Computed values

We ran PBE+D3(BJ) on a neutral Ge-on-Si antisite (site 3 of 3) in Si5C3Ge2 (Cm) (30-atom cell) and found that its near-Fermi-level density of states (DOS, window half-width ≈ 0.4 eV) is 0.157 states/eV per atom.